Task: estimate the DFT (r2SCAN) result for cubic PbTiO3 in Pm-3m.
Answer: harmonic mean of the directional hole effective masses 0.452 m₀

Q: What does DFT-PBEsol give for ZrCu2CaS4 in Pc (+1.2% isotropic strain within the (100) plane)?
A: The cell length a is 6.205 Å, the length of lattice vector b is 6.856 Å, the length of lattice vector c is 6.586 Å, the theoretical density is 4.613 g cm⁻³, the mean nearest-neighbour (NN) spacing is 2.353 Å and the shortest Zr–X distance (X in the first shell) is 2.553 Å.

Task: estimate the MACE-MPA-0 (machine-learned potential) result for Al2GaSb3 in I-4m2 (under uniaxial strain of -0.5% in the [001] direction).
Answer: lowest q = 0 optical phonon frequency ν_opt (minus sign if imaginary) 59.64 1/cm

Q: What does PET-OMat-S (machine-learned potential) give for SnSi2 in P3m1?
A: The G_Hill is 39.40 GPa, the Hill-averaged Young's modulus is 97.34 GPa, the C11 is 117.2 GPa, the C12 is 35.81 GPa, the C13 is 28.37 GPa and the C33 is 132.1 GPa.

Q: What does hybrid DFT (HSE06) give for InGaNAs in R3m?
A: The computed electronic band gap is 0.00 eV.

Task: estimate the PET-MAD-S 1.6+D3(BJ) (machine-learned potential) result for InGaAlN3 in P3m1.
Answer: heat of formation -0.76 eV atom⁻¹

Task: estimate the Tersoff (force field) result for GeSi9 in Cm.
Answer: compression modulus 95 GPa

Q: What does DFT-PBE give for W2Se3Te in Imm2 (remark: doubtful)?
A: The harmonic mean of the directional hole effective masses is 0.887 m₀.

Task: estimate the DFT-PBE result for Sn8S2Se3Te3 in Pmm2 (+1% isotropic strain within the (010) plane).
Answer: mean atomic volume 30.1 Å^3/atom

Q: What does PBE+SOC give for Ti3W in P2/m?
A: The computed electronic band gap is 0.00 eV.

Task: estimate the DFT-PBEsol result for MgZn2O3 in C2.
Answer: cell length a 10.23 Å, length of lattice vector b 4.560 Å, length of lattice vector c 6.441 Å, theoretical density 4.744 g cm⁻³, mean nearest-neighbour (NN) spacing 1.970 Å and conventional unit-cell parameter β 108.8 deg

Task: estimate the r2SCAN+rVV10 result for MnVZr in Imma (in the ZrNbMn lattice) (remark: doubtful).
Answer: density of electronic states g(E) within roughly 0.2 eV on either side of the Fermi level 0.663 states/eV per atom, near-EF spin polarization 23.60 % and largest on-site spin moment 3.025 μB

Q: What does PET-OMat-S (machine-learned potential) give for LiNaTe2 in P63/mmc (remark: without LO-TO splitting)?
A: The highest-frequency Γ mode without LO–TO splitting is 183 1/cm.

Task: estimate the DFT-PBE result for rock-salt HfN (+0.75% isotropic strain within the (001) plane).
Answer: density of electronic states g(E) within roughly 0.2 eV on either side of the Fermi level 0.319 states/eV per atom, avg. Fermi velocity vF 10.44 10⁵ m/s, ΔE vs. the undeformed cell 2.565 meV atom⁻¹ and avg. in-plane stress (+ = tension) 4.575 GPa

Q: What does DFT-PBEsol give for hexagonal close-packed Ir (+2% biaxial strain in (0001), no Poisson relaxation)?
A: The density of electronic states g(E) within roughly 0.2 eV on either side of the Fermi level is 1.272 states/eV per atom, the ΔE vs. the undeformed cell is 28.96 meV atom⁻¹ and the avg. in-plane stress (+ = tension) is 15.64 GPa.

Q: What does DFT-PBEsol give for Cs2SeBr3I3 in R3m?
A: The theoretical density is 4.722 g cm⁻³, the mean nearest-neighbour (NN) spacing is 2.949 Å, the cell length a is 7.864 Å, the length of lattice vector c is 19.01 Å and the mean Se-site bond distance (CN = 6) is 2.692 Å.